Computed values

- 4-monolayer WSe2 film in the AbA/BcB/CaC/AbA configuration, stacking listed bottom to top, anions in uppercase, symmetric dual-gate doping, electronic temperature 300 K, fixed atomic positions: rev-vdW-DF2 with spin-orbit coupling (remark: not checked against measurements) fraction of holes in layer 3 from the bottom at p = 1×10¹³ cm⁻² 0.27, fraction of holes in layer 4 from the bottom at p = 1×10¹³ cm⁻² 0.46, fraction of holes in layer 1 from the bottom at p = 0.3×10¹³ cm⁻² 0.03, fraction of holes in layer 2 from the bottom at p = 0.3×10¹³ cm⁻² 0.15, fraction of holes in layer 3 from the bottom at p = 0.3×10¹³ cm⁻² 0.28, fraction of holes in layer 4 from the bottom at p = 0.3×10¹³ cm⁻² 0.54
- 4-layer stack of BN in Ab Bc Ca Ab stacking, stacking listed bottom to top, anions in uppercase, symmetric dual-gate doping, electronic temperature 300 K, fixed atomic positions: rev-vdW-DF2 with spin-orbit coupling (remark: not checked against measurements) fraction of holes in layer 3 from the bottom at p = 1×10¹³ cm⁻² 0.03, fraction of holes in layer 4 from the bottom at p = 1×10¹³ cm⁻² 0.01, fraction of holes in layer 1 from the bottom at p = 0.3×10¹³ cm⁻² 0.90, fraction of holes in layer 2 from the bottom at p = 0.3×10¹³ cm⁻² 0.09, fraction of holes in layer 3 from the bottom at p = 0.3×10¹³ cm⁻² 0.01, fraction of holes in layer 4 from the bottom at p = 0.3×10¹³ cm⁻² 0.00
- 4-layer stack of InSe in AbbA BccB AbbA BccB stacking, stacking listed bottom to top, anions in uppercase, symmetric dual-gate doping, electronic temperature 300 K, fixed atomic positions: rev-vdW-DF2 with spin-orbit coupling (remark: not checked against measurements) fraction of holes in layer 3 from the bottom at p = 1×10¹³ cm⁻² 0.33, fraction of holes in layer 4 from the bottom at p = 1×10¹³ cm⁻² 0.17, fraction of holes in layer 1 from the bottom at p = 0.3×10¹³ cm⁻² 0.16, fraction of holes in layer 2 from the bottom at p = 0.3×10¹³ cm⁻² 0.33, fraction of holes in layer 3 from the bottom at p = 0.3×10¹³ cm⁻² 0.34, fraction of holes in layer 4 from the bottom at p = 0.3×10¹³ cm⁻² 0.16
- a 4-layer stack of H-MoTe2 in AbA BcB AbA BcB stacking, sites lettered from the bottom, anions in capitals, doped by two symmetric gates, carriers at 300 K, atoms held fixed: rev-vdW-DF2 (remark: not checked against measurements) fraction of holes in layer 3 from the bottom at p = 1×10¹³ cm⁻² 0.23, fraction of holes in layer 4 from the bottom at p = 1×10¹³ cm⁻² 0.26, fraction of holes in layer 1 from the bottom at p = 0.3×10¹³ cm⁻² 0.13, fraction of holes in layer 2 from the bottom at p = 0.3×10¹³ cm⁻² 0.40, fraction of holes in layer 3 from the bottom at p = 0.3×10¹³ cm⁻² 0.26, fraction of holes in layer 4 from the bottom at p = 0.3×10¹³ cm⁻² 0.20
- AbA BcB AbA BcB polytype of 4-layer WS2, stacking listed bottom to top, anions in uppercase, symmetric dual-gate doping, electronic temperature 300 K, fixed atomic positions: r2SCAN+rVV10 (remark: not checked against measurements) fraction of holes in layer 3 from the bottom at p = 1×10¹³ cm⁻² 0.35, fraction of holes in layer 4 from the bottom at p = 1×10¹³ cm⁻² 0.13, fraction of holes in layer 1 from the bottom at p = 0.3×10¹³ cm⁻² 0.11, fraction of holes in layer 2 from the bottom at p = 0.3×10¹³ cm⁻² 0.42, fraction of holes in layer 3 from the bottom at p = 0.3×10¹³ cm⁻² 0.36, fraction of holes in layer 4 from the bottom at p = 0.3×10¹³ cm⁻² 0.11